Calculated properties

When an O atom (bonded to 2 Ga and 1 Zn at 1.87 to 1.94 Å) in amorphous indium gallium zinc oxide with an atomic ratio of In:Ga:Zn = 1:4:1 (defect-free quenched configuration #8) is calculated with LAK on r2SCAN geometries (remark: such values missed their lab check; a learned potential made the glass), the C_Q (e²qQ/h) of ¹⁷O is 5.27 MHz.
We ran r²SCAN on an O atom (bonded to 2 In and 2 Ga; to 1 In and 2 Ga without the defect; 3.93 Å from the defect) at interstitial H (charge -1; as a hydroxyl; nearest metals Ga at 2.4 Å, Ga at 2.5 Å, In at 2.6 Å, In at 2.9 Å and Ga at 3.3 Å) in amorphous indium gallium zinc oxide with an atomic ratio of In:Ga:Zn = 3:2:1 (remark: such values missed their lab check; a learned potential made the glass; metals trap two of the electrons, and in HSE06 such forms are almost never as stable as charge +1) and found that its C_Q (e²qQ/h) of ¹⁷O is -1.45 MHz and its quadrupole asymmetry parameter η is 0.80.
We ran LAK on r2SCAN geometries on an O atom (bonded to 3 In and 1 Zn; 3.92 Å from the defect) at interstitial H (charge +1; as a hydroxyl; nearest metals Zn at 2.4 Å, In at 2.6 Å, In at 2.7 Å, In at 2.7 Å and Zn at 3.0 Å) in amorphous In-Zn oxide (In:Zn = 2:1) (remark: such values missed their lab check; a learned potential made the glass; includes a lasting rearrangement of the glass) and found that its C_Q (e²qQ/h) of ¹⁷O is 2.14 MHz.
When an O atom (neighbours Ga at 1.92 Å (which has 5 O), Ga at 1.94 Å (5 O), In at 2.11 Å (5 O), Ga at 2.18 Å (5 O); 2.43 Å from the defect) at an O vacancy holding two H (charge 0; as two H on metals; the missing O was bonded to 1 In and 2 Ga; nearest metals Ga at 2.0 Å, In at 2.0 Å, Ga at 2.4 Å, Ga at 3.0 Å and Ga at 3.2 Å) in amorphous indium gallium oxide with an atomic In:Ga ratio of 1:5 is calculated with LAK on r2SCAN geometries (remark: such values missed their lab check; a learned potential made the glass), the C_Q (e²qQ/h) of ¹⁷O is -2.22 MHz and the quadrupole asymmetry parameter η is 0.80.
We ran LAK on r2SCAN geometries on an O atom (bonded to 4 Zn; 3.23 Å from the defect) at interstitial H (charge -1; as H on metal; nearest metals Zn at 1.6 Å, Zn at 1.7 Å, Zn at 2.9 Å, Zn at 3.2 Å and Zn at 3.2 Å) in amorphous indium zinc oxide with an atomic In:Zn ratio of 1:5 (remark: such values missed their lab check; a learned potential made the glass; usually not the lowest form at this charge; includes a lasting rearrangement of the glass) and found that its C_Q (e²qQ/h) of ¹⁷O is -2.24 MHz.
We ran r2SCAN with semicore states on an O atom (bonded to 3 Ga at 1.84 to 1.95 Å) (the higher in coupling of 2 such) in amorphous gallium zinc oxide with an atomic Ga:Zn ratio of 2:1 (defect-free quenched configuration #4) (remark: such values missed their lab check; a learned potential made the glass) and found that its C_Q (e²qQ/h) of ¹⁷O is 6.21 MHz.
We ran LAK on r2SCAN geometries on an O atom (bonded to 3 Ga; 3.11 Å from the defect) at interstitial H (charge -1; as a hydroxyl; nearest metals Ga at 2.5 Å, Zn at 2.6 Å, Zn at 2.7 Å, Ga at 2.7 Å and Ga at 3.6 Å) in amorphous gallium zinc oxide with an atomic Ga:Zn ratio of 1:1 (remark: such values missed their lab check; a learned potential made the glass; metals trap two of the electrons; includes a lasting rearrangement of the glass) and found that its C_Q (e²qQ/h) of ¹⁷O is 4.66 MHz.
When an O atom (bonded to 3 Ga and 1 Zn; 3.98 Å from the defect) at an O vacancy holding two H (charge 0; as two H on metals; the missing O was bonded to 3 Ga; nearest metals Ga at 1.7 Å, Ga at 1.9 Å, Ga at 2.3 Å, Ga at 3.3 Å and Ga at 3.4 Å) in amorphous Ga-Zn oxide (Ga:Zn = 5:1) is calculated with HSE06 on r2SCAN geometries (remark: such values missed their lab check; a learned potential made the glass), the C_Q (e²qQ/h) of ¹⁷O is -3.36 MHz.